| crystal | system | method | remark | result |
|---|---|---|---|---|
| hydroxylated α-cristobalite SiO2(101) (single silanols, 4.9 OH/nm²) | C atom (in a molecule with no bond to the surface; bonded to 3 H and Si; one of 6 alike) of intact adsorbed SiMe3(NHSiMe3), coverage 0.61 per nm² | PBEsol ΔSCF on r2SCAN+rVV10 geometries | not checked against measurements | core-level C 1s binding-energy shift (relative to C bonded to 3 H and Si in gaseous SiMe3(NHSiMe3)) -0.22 eV |
| clean Ru(0001) | C atom (bonded to O and 2 C, and to Ru of the surface; C-O 1.42 Å, C-C 1.44 to 1.50 Å, C-surface Ru 2.11 Å) of intact adsorbed hexafluoroacetylacetone (enol), coverage 0.99 per nm² | r2SCAN ΔSCF on r2SCAN+rVV10 geometries | not checked against measurements | core-level C 1s binding-energy shift (relative to C bonded to O and 2 C in gaseous Hhfac, 1.31, 1.36 and 1.52 Å from its heavy neighbours, after adding the adsorbate-free surface's work function) -3.43 eV; initial-state part of the C 1s shift (relative to C bonded to O and 2 C in gaseous Hhfac, 1.31, 1.36 and 1.52 Å from its heavy neighbours, after adding the adsorbate-free surface's work function) -0.50 eV; final-state (screening) part of the C 1s shift (relative to C bonded to O and 2 C in gaseous Hhfac, 1.31, 1.36 and 1.52 Å from its heavy neighbours, after adding the adsorbate-free surface's work function) -2.93 eV |
| Mo(110) with half a monolayer of O adsorbed at three-fold hollows in a (2×1) pattern | C atom (bonded to 2 H and 2 C; one of 2 alike) of intact adsorbed BuNH2, coverage 0.89 per nm² | r2SCAN ΔSCF on r2SCAN+rVV10 geometries | not checked against measurements; the hole is probably overscreened in this small cell | core-level C 1s binding-energy shift (relative to C bonded to 2 H and 2 C in gaseous BuNH2, 1.52 and 1.52 Å from its heavy neighbours, after adding the adsorbate-free surface's work function) -0.39 eV; final-state (screening) part of the C 1s shift (relative to C bonded to 2 H and 2 C in gaseous BuNH2, 1.52 and 1.52 Å from its heavy neighbours, after adding the adsorbate-free surface's work function) -1.51 eV |
| Si(110), with one H on each top Si atom | C atom (in C5H9O2; bonded to H and 2 C) of reacted acetylacetone (enol) (turned into C5H9O2 (with H from the slab, on Si)), coverage 0.80 per nm² | PBEsol ΔSCF on r2SCAN+rVV10 geometries | not checked against measurements; other products may be lower | core-level C 1s binding-energy shift (relative to C bonded to H and 2 C in gaseous Hacac) -1.47 eV |
| hydroxylated (-111) surface of monoclinic HfO2 with 2.3 terminal and 2.3 bridging OH groups per nm² | C atom (in C8H21HfN2O; bonded to 3 H and C; one of 4 alike) of the adsorbed product of the step O-Hf(NEt2)3* + H2O → O-Hf(NEt2)2(OH)* + HNEt2 (earlier: Hf(NEt2)4 binds at O-H and loses NEt2 as HNEt2), coverage 0.76 per nm² | PBEsol ΔSCF on r2SCAN+rVV10 geometries | not checked against measurements; the product may have lower forms | core-level C 1s binding-energy shift (relative to C bonded to 3 H and C in gaseous Hf(NEt2)4) -0.30 eV |